PtTiO₄ (Cmmm), temperature: 300 by r2SCAN+U → phonon thermal conductivity κ_ph in the direction where it is highest, from the Boltzmann equation with r2SCAN+U at 300 K 48.27 W/(m·K), orientation-averaged κ_ph at 300 K with all elements monoisotopic (Boltzmann transport, r2SCAN with a Hubbard U correction) 28.73 W/(m·K), relative weight of four-phonon processes in the scattering of heat-conducting phonons at 300 K (r2SCAN+U Boltzmann transport) 6.6 %, r2SCAN+U BTE phonon MFP at 50% thermal conductivity accumulation at 300 K 55.1 nm, κ_ph,a (300 K, r2SCAN+U BTE) 18.33 W/(m·K), r2SCAN+U phonon thermal conductivity in the b direction at 300 K from the Boltzmann transport equation 18.91 W/(m·K)
ZnNi₂O₄ (I4₁/a), temperature: 300 by r2SCAN+U (remark: without scattering by spins) → phonon thermal conductivity κ_ph in the direction where it is highest, from the Boltzmann equation with r2SCAN+U at 300 K 23.30 W/(m·K), orientation-averaged κ_ph at 300 K with all elements monoisotopic (Boltzmann transport, r2SCAN with a Hubbard U correction) 22.20 W/(m·K), κ_ph,a (300 K, r2SCAN+U BTE) 20.77 W/(m·K), r2SCAN+U phonon thermal conductivity in the b direction at 300 K from the Boltzmann transport equation 20.77 W/(m·K), r²SCAN+U Boltzmann transport lattice thermal conductivity κ_lat along [001] at 300 K 23.30 W/(m·K)
FeAl(BO₃)₂ (R3̄), temperature: 300, grain: 20 by r2SCAN+U (remark: without scattering by spins) → phonon thermal conductivity κ_ph in the direction where it is highest, from the Boltzmann equation with r2SCAN+U at 300 K 22.10 W/(m·K), orientation-averaged κ_ph at 300 K with all elements monoisotopic (Boltzmann transport, r2SCAN with a Hubbard U correction) 21.34 W/(m·K), κ_ph,a (300 K, r2SCAN+U BTE) 22.10 W/(m·K), r2SCAN+U phonon thermal conductivity in the b direction at 300 K from the Boltzmann transport equation 22.10 W/(m·K), r²SCAN+U Boltzmann transport lattice thermal conductivity κ_lat along [001] at 300 K 18.98 W/(m·K)
GaMoF₆ (R3̄), temperature: 300 by r2SCAN+U+rVV10 (remark: without scattering by spins) → phonon thermal conductivity κ_ph in the direction where it is highest, from the Boltzmann equation with r2SCAN+U at 300 K 14.95 W/(m·K), orientation-averaged κ_ph at 300 K with all elements monoisotopic (Boltzmann transport, r2SCAN with a Hubbard U correction) 12.01 W/(m·K), κ_ph,a (300 K, r2SCAN+U BTE) 10.43 W/(m·K), r2SCAN+U phonon thermal conductivity in the b direction at 300 K from the Boltzmann transport equation 10.43 W/(m·K), r²SCAN+U Boltzmann transport lattice thermal conductivity κ_lat along [001] at 300 K 14.95 W/(m·K)
Ba₃WO₆ (P2₁/c), temperature: 300 by r2SCAN+U → phonon thermal conductivity κ_ph in the direction where it is highest, from the Boltzmann equation with r2SCAN+U at 300 K 0.96 W/(m·K), orientation-averaged κ_ph at 300 K with all elements monoisotopic (Boltzmann transport, r2SCAN with a Hubbard U correction) 0.81 W/(m·K), relative weight of four-phonon processes in the scattering of heat-conducting phonons at 300 K (r2SCAN+U Boltzmann transport) 15.4 %, r2SCAN+U BTE phonon MFP at 50% thermal conductivity accumulation at 300 K 1.9 nm, κ_ph,a (300 K, r2SCAN+U BTE) 0.72 W/(m·K), r2SCAN+U phonon thermal conductivity in the b direction at 300 K from the Boltzmann transport equation 0.96 W/(m·K)
NaCuO₂ (C2/m), temperature: 300 by r2SCAN+U → phonon thermal conductivity κ_ph in the direction where it is highest, from the Boltzmann equation with r2SCAN+U at 300 K 39.98 W/(m·K), orientation-averaged κ_ph at 300 K with all elements monoisotopic (Boltzmann transport, r2SCAN with a Hubbard U correction) 18.70 W/(m·K), relative weight of four-phonon processes in the scattering of heat-conducting phonons at 300 K (r2SCAN+U Boltzmann transport) 13.6 %, r2SCAN+U BTE phonon MFP at 50% thermal conductivity accumulation at 300 K 24.7 nm, κ_ph,a (300 K, r2SCAN+U BTE) 6.28 W/(m·K), r2SCAN+U phonon thermal conductivity in the b direction at 300 K from the Boltzmann transport equation 39.98 W/(m·K)
KCuO₂ (Cmcm), temperature: 300 by r2SCAN+U → phonon thermal conductivity κ_ph in the direction where it is highest, from the Boltzmann equation with r2SCAN+U at 300 K 13.25 W/(m·K), orientation-averaged κ_ph at 300 K with all elements monoisotopic (Boltzmann transport, r2SCAN with a Hubbard U correction) 6.31 W/(m·K), relative weight of four-phonon processes in the scattering of heat-conducting phonons at 300 K (r2SCAN+U Boltzmann transport) 15.3 %, r2SCAN+U BTE phonon MFP at 50% thermal conductivity accumulation at 300 K 8.2 nm, κ_ph,a (300 K, r2SCAN+U BTE) 2.06 W/(m·K), r2SCAN+U phonon thermal conductivity in the b direction at 300 K from the Boltzmann transport equation 3.36 W/(m·K)
Li₃Cu₃Mg₁₅Ni₁₆TaO₃₈ (R3), temperature: 300 by r2SCAN+U (remark: without scattering by spins) → phonon thermal conductivity κ_ph in the direction where it is highest, from the Boltzmann equation with r2SCAN+U at 300 K 6.40 W/(m·K), orientation-averaged κ_ph at 300 K with all elements monoisotopic (Boltzmann transport, r2SCAN with a Hubbard U correction) 5.90 W/(m·K), κ_ph,a (300 K, r2SCAN+U BTE) 5.62 W/(m·K), r2SCAN+U phonon thermal conductivity in the b direction at 300 K from the Boltzmann transport equation 5.62 W/(m·K), r²SCAN+U Boltzmann transport lattice thermal conductivity κ_lat along [001] at 300 K 6.40 W/(m·K)
Cu₃HfTa₃O₁₁ (Cc), temperature: 300 by r2SCAN+U → phonon thermal conductivity κ_ph in the direction where it is highest, from the Boltzmann equation with r2SCAN+U at 300 K 1.77 W/(m·K), orientation-averaged κ_ph at 300 K with all elements monoisotopic (Boltzmann transport, r2SCAN with a Hubbard U correction) 1.54 W/(m·K), relative weight of four-phonon processes in the scattering of heat-conducting phonons at 300 K (r2SCAN+U Boltzmann transport) 21.3 %, r2SCAN+U BTE phonon MFP at 50% thermal conductivity accumulation at 300 K 2.1 nm, κ_ph,a (300 K, r2SCAN+U BTE) 1.31 W/(m·K), r2SCAN+U phonon thermal conductivity in the b direction at 300 K from the Boltzmann transport equation 1.52 W/(m·K)
MnF₄ (I4₁md), temperature: 300 by r2SCAN+U (remark: without scattering by spins) → phonon thermal conductivity κ_ph in the direction where it is highest, from the Boltzmann equation with r2SCAN+U at 300 K 9.04 W/(m·K), orientation-averaged κ_ph at 300 K with all elements monoisotopic (Boltzmann transport, r2SCAN with a Hubbard U correction) 7.91 W/(m·K), κ_ph,a (300 K, r2SCAN+U BTE) 9.04 W/(m·K), r2SCAN+U phonon thermal conductivity in the b direction at 300 K from the Boltzmann transport equation 9.04 W/(m·K), r²SCAN+U Boltzmann transport lattice thermal conductivity κ_lat along [001] at 300 K 5.67 W/(m·K)
Ni₂In₂O₇ (Fd3̄m), temperature: 300 by r2SCAN+U → phonon thermal conductivity κ_ph in the direction where it is highest, from the Boltzmann equation with r2SCAN+U at 300 K 7.56 W/(m·K), orientation-averaged κ_ph at 300 K with all elements monoisotopic (Boltzmann transport, r2SCAN with a Hubbard U correction) 7.58 W/(m·K), relative weight of four-phonon processes in the scattering of heat-conducting phonons at 300 K (r2SCAN+U Boltzmann transport) 12.3 %, r2SCAN+U BTE phonon MFP at 50% thermal conductivity accumulation at 300 K 57.2 nm, κ_ph,a (300 K, r2SCAN+U BTE) 7.56 W/(m·K), r2SCAN+U phonon thermal conductivity in the b direction at 300 K from the Boltzmann transport equation 7.56 W/(m·K)
Pt2VO6 (C2/m), temperature: 300, grain: 50 by r2SCAN+U (remark: without scattering by spins) → phonon thermal conductivity κ_ph in the direction where it is highest, from the Boltzmann equation with r2SCAN+U at 300 K 11.07 W/(m·K), orientation-averaged κ_ph at 300 K with all elements monoisotopic (Boltzmann transport, r2SCAN with a Hubbard U correction) 8.38 W/(m·K), κ_ph,a (300 K, r2SCAN+U BTE) 9.20 W/(m·K), r2SCAN+U phonon thermal conductivity in the b direction at 300 K from the Boltzmann transport equation 11.07 W/(m·K), r²SCAN+U Boltzmann transport lattice thermal conductivity κ_lat along [001] at 300 K 4.83 W/(m·K)
SrPb₂Zn₃W₂O₁₂ (I4₁/acd), temperature: 300 by r2SCAN+U → phonon thermal conductivity κ_ph in the direction where it is highest, from the Boltzmann equation with r2SCAN+U at 300 K 1.42 W/(m·K), orientation-averaged κ_ph at 300 K with all elements monoisotopic (Boltzmann transport, r2SCAN with a Hubbard U correction) 1.36 W/(m·K), relative weight of four-phonon processes in the scattering of heat-conducting phonons at 300 K (r2SCAN+U Boltzmann transport) 24.0 %, r2SCAN+U BTE phonon MFP at 50% thermal conductivity accumulation at 300 K 15.1 nm, κ_ph,a (300 K, r2SCAN+U BTE) 1.33 W/(m·K), r2SCAN+U phonon thermal conductivity in the b direction at 300 K from the Boltzmann transport equation 1.33 W/(m·K)
NiAu2O4 (I4/mmm), temperature: 300, grain: 50 by r2SCAN+U → phonon thermal conductivity κ_ph in the direction where it is highest, from the Boltzmann equation with r2SCAN+U at 300 K 33.88 W/(m·K), orientation-averaged κ_ph at 300 K with all elements monoisotopic (Boltzmann transport, r2SCAN with a Hubbard U correction) 31.39 W/(m·K), relative weight of four-phonon processes in the scattering of heat-conducting phonons at 300 K (r2SCAN+U Boltzmann transport) 4.0 %, r2SCAN+U BTE phonon MFP at 50% thermal conductivity accumulation at 300 K 121.7 nm, κ_ph,a (300 K, r2SCAN+U BTE) 33.88 W/(m·K), r2SCAN+U phonon thermal conductivity in the b direction at 300 K from the Boltzmann transport equation 33.88 W/(m·K)
O3-LiCrO₂, temperature: 300 by r2SCAN+U (remark: without scattering by spins) → phonon thermal conductivity κ_ph in the direction where it is highest, from the Boltzmann equation with r2SCAN+U at 300 K 20.10 W/(m·K), orientation-averaged κ_ph at 300 K with all elements monoisotopic (Boltzmann transport, r2SCAN with a Hubbard U correction) 15.41 W/(m·K), κ_ph,a (300 K, r2SCAN+U BTE) 20.10 W/(m·K), r2SCAN+U phonon thermal conductivity in the b direction at 300 K from the Boltzmann transport equation 20.10 W/(m·K), r²SCAN+U Boltzmann transport lattice thermal conductivity κ_lat along [001] at 300 K 5.29 W/(m·K)
FeOF (P6̄m2), temperature: 300, grain: 50 by r2SCAN+U (remark: without scattering by spins) → phonon thermal conductivity κ_ph in the direction where it is highest, from the Boltzmann equation with r2SCAN+U at 300 K 28.63 W/(m·K), orientation-averaged κ_ph at 300 K with all elements monoisotopic (Boltzmann transport, r2SCAN with a Hubbard U correction) 19.36 W/(m·K), κ_ph,a (300 K, r2SCAN+U BTE) 14.66 W/(m·K), r2SCAN+U phonon thermal conductivity in the b direction at 300 K from the Boltzmann transport equation 14.66 W/(m·K), r²SCAN+U Boltzmann transport lattice thermal conductivity κ_lat along [001] at 300 K 28.63 W/(m·K)
CuBe₂AlO₄ (P3̄m1), temperature: 300, grain: 20 by r2SCAN+U → phonon thermal conductivity κ_ph in the direction where it is highest, from the Boltzmann equation with r2SCAN+U at 300 K 102.59 W/(m·K), orientation-averaged κ_ph at 300 K with all elements monoisotopic (Boltzmann transport, r2SCAN with a Hubbard U correction) 88.59 W/(m·K), relative weight of four-phonon processes in the scattering of heat-conducting phonons at 300 K (r2SCAN+U Boltzmann transport) 6.4 %, r2SCAN+U BTE phonon MFP at 50% thermal conductivity accumulation at 300 K 53.3 nm, κ_ph,a (300 K, r2SCAN+U BTE) 102.59 W/(m·K), r2SCAN+U phonon thermal conductivity in the b direction at 300 K from the Boltzmann transport equation 102.59 W/(m·K)
CuBe₃AlO₅ (R3m), temperature: 300, grain: 20 by r2SCAN+U → phonon thermal conductivity κ_ph in the direction where it is highest, from the Boltzmann equation with r2SCAN+U at 300 K 110.79 W/(m·K), orientation-averaged κ_ph at 300 K with all elements monoisotopic (Boltzmann transport, r2SCAN with a Hubbard U correction) 87.27 W/(m·K), relative weight of four-phonon processes in the scattering of heat-conducting phonons at 300 K (r2SCAN+U Boltzmann transport) 6.2 %, r2SCAN+U BTE phonon MFP at 50% thermal conductivity accumulation at 300 K 49.9 nm, κ_ph,a (300 K, r2SCAN+U BTE) 110.79 W/(m·K), r2SCAN+U phonon thermal conductivity in the b direction at 300 K from the Boltzmann transport equation 110.79 W/(m·K)
ZnNi3O4 (Pm-3m), temperature: 300 by r2SCAN+U (remark: without scattering by spins) → phonon thermal conductivity κ_ph in the direction where it is highest, from the Boltzmann equation with r2SCAN+U at 300 K 28.66 W/(m·K), orientation-averaged κ_ph at 300 K with all elements monoisotopic (Boltzmann transport, r2SCAN with a Hubbard U correction) 29.34 W/(m·K), κ_ph,a (300 K, r2SCAN+U BTE) 28.66 W/(m·K), r2SCAN+U phonon thermal conductivity in the b direction at 300 K from the Boltzmann transport equation 28.66 W/(m·K), r²SCAN+U Boltzmann transport lattice thermal conductivity κ_lat along [001] at 300 K 28.66 W/(m·K)
MgNiO2 (R-3m), temperature: 300 by r2SCAN+U+rVV10 (remark: without scattering by spins) → phonon thermal conductivity κ_ph in the direction where it is highest, from the Boltzmann equation with r2SCAN+U at 300 K 28.01 W/(m·K), orientation-averaged κ_ph at 300 K with all elements monoisotopic (Boltzmann transport, r2SCAN with a Hubbard U correction) 28.59 W/(m·K), κ_ph,a (300 K, r2SCAN+U BTE) 28.01 W/(m·K), r2SCAN+U phonon thermal conductivity in the b direction at 300 K from the Boltzmann transport equation 28.01 W/(m·K), r²SCAN+U Boltzmann transport lattice thermal conductivity κ_lat along [001] at 300 K 24.31 W/(m·K)
3R-CuAlO₂, temperature: 300, grain: 20 by r2SCAN+U → phonon thermal conductivity κ_ph in the direction where it is highest, from the Boltzmann equation with r2SCAN+U at 300 K 67.11 W/(m·K), orientation-averaged κ_ph at 300 K with all elements monoisotopic (Boltzmann transport, r2SCAN with a Hubbard U correction) 60.06 W/(m·K), relative weight of four-phonon processes in the scattering of heat-conducting phonons at 300 K (r2SCAN+U Boltzmann transport) 11.2 %, r2SCAN+U BTE phonon MFP at 50% thermal conductivity accumulation at 300 K 67.2 nm, κ_ph,a (300 K, r2SCAN+U BTE) 55.24 W/(m·K), r2SCAN+U phonon thermal conductivity in the b direction at 300 K from the Boltzmann transport equation 55.24 W/(m·K); vs experiment: thermal conductivity = 3.5 W/(m K) (delafossite, 298 K, bulk material)
CdVO₃ (Cmcm), temperature: 300 by r2SCAN+U (remark: without scattering by spins) → phonon thermal conductivity κ_ph in the direction where it is highest, from the Boltzmann equation with r2SCAN+U at 300 K 5.33 W/(m·K), orientation-averaged κ_ph at 300 K with all elements monoisotopic (Boltzmann transport, r2SCAN with a Hubbard U correction) 3.41 W/(m·K), κ_ph,a (300 K, r2SCAN+U BTE) 2.67 W/(m·K), r2SCAN+U phonon thermal conductivity in the b direction at 300 K from the Boltzmann transport equation 2.20 W/(m·K), r²SCAN+U Boltzmann transport lattice thermal conductivity κ_lat along [001] at 300 K 5.33 W/(m·K)
ScCr(BO₃)₂ (R3̄), temperature: 300 by r2SCAN+U (remark: without scattering by spins) → phonon thermal conductivity κ_ph in the direction where it is highest, from the Boltzmann equation with r2SCAN+U at 300 K 26.54 W/(m·K), orientation-averaged κ_ph at 300 K with all elements monoisotopic (Boltzmann transport, r2SCAN with a Hubbard U correction) 24.98 W/(m·K), κ_ph,a (300 K, r2SCAN+U BTE) 26.54 W/(m·K), r2SCAN+U phonon thermal conductivity in the b direction at 300 K from the Boltzmann transport equation 26.54 W/(m·K), r²SCAN+U Boltzmann transport lattice thermal conductivity κ_lat along [001] at 300 K 21.05 W/(m·K)
AgCuO₂ (I4₁/a), temperature: 300 by r2SCAN+U → phonon thermal conductivity κ_ph in the direction where it is highest, from the Boltzmann equation with r2SCAN+U at 300 K 4.56 W/(m·K), orientation-averaged κ_ph at 300 K with all elements monoisotopic (Boltzmann transport, r2SCAN with a Hubbard U correction) 4.16 W/(m·K), relative weight of four-phonon processes in the scattering of heat-conducting phonons at 300 K (r2SCAN+U Boltzmann transport) 12.5 %, r2SCAN+U BTE phonon MFP at 50% thermal conductivity accumulation at 300 K 8.1 nm, κ_ph,a (300 K, r2SCAN+U BTE) 3.91 W/(m·K), r2SCAN+U phonon thermal conductivity in the b direction at 300 K from the Boltzmann transport equation 3.91 W/(m·K)
Ca₂Tm₂Cu₅O₁₀ (P2₁/c), temperature: 300 by r2SCAN+U (remark: without scattering by spins) → phonon thermal conductivity κ_ph in the direction where it is highest, from the Boltzmann equation with r2SCAN+U at 300 K 5.08 W/(m·K), orientation-averaged κ_ph at 300 K with all elements monoisotopic (Boltzmann transport, r2SCAN with a Hubbard U correction) 4.35 W/(m·K), κ_ph,a (300 K, r2SCAN+U BTE) 3.90 W/(m·K), r2SCAN+U phonon thermal conductivity in the b direction at 300 K from the Boltzmann transport equation 4.27 W/(m·K), r²SCAN+U Boltzmann transport lattice thermal conductivity κ_lat along [001] at 300 K 5.04 W/(m·K)
BaCu₂O₄ (P4/mnc), temperature: 300 by r2SCAN+U → phonon thermal conductivity κ_ph in the direction where it is highest, from the Boltzmann equation with r2SCAN+U at 300 K 27.41 W/(m·K), orientation-averaged κ_ph at 300 K with all elements monoisotopic (Boltzmann transport, r2SCAN with a Hubbard U correction) 11.61 W/(m·K), relative weight of four-phonon processes in the scattering of heat-conducting phonons at 300 K (r2SCAN+U Boltzmann transport) 14.0 %, r2SCAN+U BTE phonon MFP at 50% thermal conductivity accumulation at 300 K 20.3 nm, κ_ph,a (300 K, r2SCAN+U BTE) 3.23 W/(m·K), r2SCAN+U phonon thermal conductivity in the b direction at 300 K from the Boltzmann transport equation 3.23 W/(m·K)
monoclinic Nd₂Ti₂O₇ (P2₁), temperature: 300 by r2SCAN+U → phonon thermal conductivity κ_ph in the direction where it is highest, from the Boltzmann equation with r2SCAN+U at 300 K 3.65 W/(m·K), orientation-averaged κ_ph at 300 K with all elements monoisotopic (Boltzmann transport, r2SCAN with a Hubbard U correction) 2.97 W/(m·K), relative weight of four-phonon processes in the scattering of heat-conducting phonons at 300 K (r2SCAN+U Boltzmann transport) 5.8 %, r2SCAN+U BTE phonon MFP at 50% thermal conductivity accumulation at 300 K 42.3 nm, κ_ph,a (300 K, r2SCAN+U BTE) 3.65 W/(m·K), r2SCAN+U phonon thermal conductivity in the b direction at 300 K from the Boltzmann transport equation 3.21 W/(m·K)
NaTi₂Cl₉ (P6₃/m), temperature: 300 by r2SCAN+U+rVV10 → phonon thermal conductivity κ_ph in the direction where it is highest, from the Boltzmann equation with r2SCAN+U at 300 K 0.83 W/(m·K), orientation-averaged κ_ph at 300 K with all elements monoisotopic (Boltzmann transport, r2SCAN with a Hubbard U correction) 0.64 W/(m·K), relative weight of four-phonon processes in the scattering of heat-conducting phonons at 300 K (r2SCAN+U Boltzmann transport) 23.7 %, r2SCAN+U BTE phonon MFP at 50% thermal conductivity accumulation at 300 K 3.8 nm, κ_ph,a (300 K, r2SCAN+U BTE) 0.54 W/(m·K), r2SCAN+U phonon thermal conductivity in the b direction at 300 K from the Boltzmann transport equation 0.54 W/(m·K)
double perovskite Ca₃WO₆, temperature: 300 by r2SCAN+U → phonon thermal conductivity κ_ph in the direction where it is highest, from the Boltzmann equation with r2SCAN+U at 300 K 2.75 W/(m·K), orientation-averaged κ_ph at 300 K with all elements monoisotopic (Boltzmann transport, r2SCAN with a Hubbard U correction) 2.61 W/(m·K), relative weight of four-phonon processes in the scattering of heat-conducting phonons at 300 K (r2SCAN+U Boltzmann transport) 19.8 %, r2SCAN+U BTE phonon MFP at 50% thermal conductivity accumulation at 300 K 16.3 nm, κ_ph,a (300 K, r2SCAN+U BTE) 2.51 W/(m·K), r2SCAN+U phonon thermal conductivity in the b direction at 300 K from the Boltzmann transport equation 2.59 W/(m·K)
CrGeAsO₆ (P4₂nm), temperature: 300 by r2SCAN+U (remark: without scattering by spins) → phonon thermal conductivity κ_ph in the direction where it is highest, from the Boltzmann equation with r2SCAN+U at 300 K 42.01 W/(m·K), orientation-averaged κ_ph at 300 K with all elements monoisotopic (Boltzmann transport, r2SCAN with a Hubbard U correction) 36.88 W/(m·K), κ_ph,a (300 K, r2SCAN+U BTE) 32.84 W/(m·K), r2SCAN+U phonon thermal conductivity in the b direction at 300 K from the Boltzmann transport equation 32.84 W/(m·K), r²SCAN+U Boltzmann transport lattice thermal conductivity κ_lat along [001] at 300 K 42.01 W/(m·K)
LiFe₂Ga₂RhO₈ (P4₃2₁2), temperature: 300, grain: 50 by r2SCAN+U (remark: without scattering by spins) → phonon thermal conductivity κ_ph in the direction where it is highest, from the Boltzmann equation with r2SCAN+U at 300 K 17.55 W/(m·K), orientation-averaged κ_ph at 300 K with all elements monoisotopic (Boltzmann transport, r2SCAN with a Hubbard U correction) 17.43 W/(m·K), κ_ph,a (300 K, r2SCAN+U BTE) 17.55 W/(m·K), r2SCAN+U phonon thermal conductivity in the b direction at 300 K from the Boltzmann transport equation 17.55 W/(m·K), r²SCAN+U Boltzmann transport lattice thermal conductivity κ_lat along [001] at 300 K 16.98 W/(m·K)
HgNiO₂ (R3̄m), temperature: 300 by r2SCAN+U (remark: without scattering by spins) → phonon thermal conductivity κ_ph in the direction where it is highest, from the Boltzmann equation with r2SCAN+U at 300 K 29.69 W/(m·K), orientation-averaged κ_ph at 300 K with all elements monoisotopic (Boltzmann transport, r2SCAN with a Hubbard U correction) 21.94 W/(m·K), κ_ph,a (300 K, r2SCAN+U BTE) 17.28 W/(m·K), r2SCAN+U phonon thermal conductivity in the b direction at 300 K from the Boltzmann transport equation 17.28 W/(m·K), r²SCAN+U Boltzmann transport lattice thermal conductivity κ_lat along [001] at 300 K 29.69 W/(m·K)